Simulation summary

bare W(110), bis(tert-butylimido)bis(dimethylamido)molybdenum adsorbed on a full inhibitor layer of ethanol (bound by EtOH → C2H5O* + ½ H2; 6.7 per nm²), 1.48 nm² cell / rev-vdW-DF2//r2SCAN+rVV10 (remark: not checked against measurements) / adsorption energy of the intact molecule, negative when bound: -0.71 eV
amorphous SiO₂ with 4.1 OH/nm², RuO4 adsorbed on a full inhibitor layer of octylphosphonic acid (bound by OctPO3H2 + OH* → PC8H18O3* + H2O; 4.1 per nm²), less one molecule per cell,, 1.45 nm² surface unit cell / HSE06-D3(BJ)//r2SCAN+rVV10 (remark: not checked against measurements; one patch of a glass that a learned potential made; the reference layer relaxed to a lower form; the slab has a lower form) / adsorption energy of the intact molecule, negative when bound: -0.58 eV
pristine TiN(100), tricarbonyl(2,3-dimethylbutadiene)ruthenium adsorbed on a full inhibitor layer of butylphosphonic acid (bound by BuPO3H2 → PC4H10O3* + ½ H2; 5.6 per nm²), less one molecule per cell,, 1.78 nm² surface unit cell / optB88-vdW//r2SCAN+rVV10 (remark: not checked against measurements; its electronic state is in doubt) / adsorption energy of the intact molecule, negative when bound: -0.75 eV
amorphous Al₂O₃ with 7.2 OH/nm², MoOF4 adsorbed on a full inhibitor layer of acetylacetone (enol) (bound by Hacac + OH* → C5H7O2* + H2O; 3.6 per nm²), less one molecule per cell,, 1.11 nm² surface unit cell / r2SCAN+rVV10 (remark: not checked against measurements; one patch of a glass that a learned potential made; the slab has a lower form) / adsorption energy of the intact molecule, negative when bound: -1.29 eV
bare NiSi(010), in the setting Pnma, whose b is the shortest axis, MoCl5 adsorbed, 1.13 nm² cell / r2SCAN+rVV10 (remark: not checked against measurements; the slab has a lower form) / adsorption energy of the intact molecule, negative when bound: -4.58 eV
amorphous Ta2O5 with 4.7 OH per nm², tricarbonyl(cycloheptatriene)molybdenum adsorbed, 1.27 nm² cell / r2SCAN+rVV10 (remark: not checked against measurements; one patch of a glass that a learned potential made; the slab has a lower form) / adsorption energy of the intact molecule, negative when bound: -1.41 eV
bare Ru(0001) surface, AlCl3 adsorbed, 1.01 nm² surface unit cell / r2SCAN+rVV10 / adsorption energy of the intact molecule, negative when bound: -2.65 eV
bare Mo(110) surface, H2 adsorbed on a full inhibitor layer of ethanol (bound by EtOH → C2H5O* + ½ H2; 5.9 per nm²), 1.54 nm² surface unit cell / r2SCAN+rVV10 (remark: this method missed its lab check on layers' densities and losses; the reference surface relaxed to a lower form) / adsorption energy of the intact molecule, negative when bound: -0.04 eV
bare Cu(111), (cyclopentadienyl)tris(dimethylamido)hafnium adsorbed on a full inhibitor layer of ethanol (bound by EtOH → C2H5O* + ½ H2; 4.7 per nm²), less one molecule per cell,, 1.48 nm² cell / rev-vdW-DF2//r2SCAN+rVV10 (remark: not checked against measurements; the inhibitors move aside, over an unknown barrier) / adsorption energy of the intact molecule, negative when bound: -0.70 eV
bare C54-TiSi2(001), tricarbonyl(trimethylenemethane)ruthenium adsorbed on a full inhibitor layer of (dimethylamino)trimethylsilane (bound by SiMe3(NMe2) → SiC3H9* + C2H6N*; 1.3 per nm²), 1.57 nm² cell / rev-vdW-DF2//r2SCAN+rVV10 (remark: not checked against measurements; the slab has a lower form) / adsorption energy of the intact molecule, negative when bound: -0.57 eV
Cu₂O(100) surface bearing 5.6 bridging OH groups per nm², representing the native oxide of copper, tricarbonyl(trimethylenemethane)ruthenium adsorbed on a full inhibitor layer of aniline (bound by aniline + OH* → C6H6N* + H2O; 4.2 per nm²), 1.43 nm² surface unit cell / optB88-vdW//r2SCAN+rVV10 (remark: not checked against measurements) / adsorption energy of the intact molecule, negative when bound: -0.65 eV
Si(100)-(2×1), with one H on each dimer atom, tricarbonyl(cycloheptatriene)molybdenum adsorbed, 1.18 nm² cell / ωB97M-V//r2SCAN+rVV10 (remark: not checked against measurements) / adsorption energy of the intact molecule, negative when bound: -0.66 eV
amorphous Si₃N₄ with surface densities of 4.3 NH₂ and 4.3 NH per nm², hexamethyldisilazane adsorbed, 1.16 nm² surface unit cell / HSE06-D3(BJ)//r2SCAN+rVV10 (remark: not checked against measurements; one patch of a glass that a learned potential made; the slab has a lower form) / adsorption energy of the intact molecule, negative when bound: -0.97 eV
amorphous HfO2 with 6.7 OH per nm², tetrakis(ethylmethylamido)hafnium adsorbed on a full inhibitor layer of butanethiol (bound by BuSH + OH* → C4H9S* + H2O; 3.3 per nm²), 1.19 nm² cell / ωB97M-V//r2SCAN+rVV10 (remark: not checked against measurements; one patch of a glass that a learned potential made) / adsorption energy of the intact molecule, negative when bound: -0.98 eV
adsorbate-free Si₀.₅Ge₀.₅(100) with p(2×2) dimer buckling, methylsilane adsorbed, 1.22 nm² surface unit cell / optB88-vdW//r2SCAN+rVV10 (remark: not checked against measurements; one random arrangement of the alloy) / adsorption energy of the intact molecule, negative when bound: -0.56 eV
amorphous TiO₂ with 4.1 OH/nm², HfCl4 adsorbed on a full inhibitor layer of 3-hexyne (bound by hexyne + H* → C6H11*; 2.7 per nm²), less one molecule per cell,, 1.46 nm² surface unit cell / r2SCAN+rVV10 (remark: not checked against measurements; one patch of a glass that a learned potential made) / adsorption energy of the intact molecule, negative when bound: -2.24 eV
non-crystalline RuO₂ skin on Ru(0001) carrying 3.8 OH groups per nm² (native oxide of ruthenium, modelled), tricarbonyl(trimethylenemethane)ruthenium adsorbed on a full inhibitor layer of butanethiol (bound by BuSH + OH* → C4H9S* + H2O; 3.8 per nm²), 1.57 nm² surface unit cell / r2SCAN+rVV10 (remark: not checked against measurements; one patch of a glass that a learned potential made) / adsorption energy of the intact molecule, negative when bound: -0.64 eV
bare Co(0001) surface, WF6 adsorbed, 0.84 nm² surface unit cell / rev-vdW-DF2//r2SCAN+rVV10 (remark: this method missed its lab check on desorption) / adsorption energy of the intact molecule, negative when bound: -0.18 eV